## CaCO3 in Ama2
DFT (PBE) results
remark: doubtful
hole conductivity effective mass (directional harmonic mean): 2.918 mₑ

## ordered WS₁.₅Se₀.₅ in P3̄m1, P3̄m1-ordered, unlike-pair fraction 5%
GFN1-xTB (tight binding) results
remark: doubtful: it relaxed to a cell whose proportions differ from the given one's by over 8%
energy per atom referenced to the P3̄m1-ordered phase with 20% unlike pairs: 2.854 meV/atom

## CaV₂O₆ in Fm3̄m
HSEsol results
calculated band-gap energy: 0.82 eV

## MgTiGeO5 in Amm2, +2.4% biaxial strain in the (010) plane
DFT (PBEsol) results
effective mass of electrons: 0.99 mₑ

## Ru₂O₃ in R3̄c
DFT (PBEsol) results
density: 8.066 g/cm³
nearest-neighbor distance averaged over all atoms: 2.009 Å
lattice parameter a: 5.179 Å
c-axis lattice parameter: 13.30 Å
average distance from the Ru site to its 6 nearest neighbors: 2.045 Å

## ordered InSe₀.₅S₀.₅ in Pmn2₁, at 2 GPa
HSE06@PBE results
calculated minimum direct band gap: 1.932 eV

## Cs₂HgSe in Fm3̄m, lattice fixed to that of Cs₂HgTe
DFT (PBEsol) results
remark: doubtful
ν_VRH: 0.231

## BaTaO₃ in Pm3̄m, -3% (001) biaxial strain, out-of-plane dimension fixed
DFT (PBEsol) results
nearest-neighbor distance averaged over all atoms: 2.156 Å
smallest first-neighbour distance of tantalum: 1.980 Å
longest Ta–neighbour distance in the first coordination sphere: 2.041 Å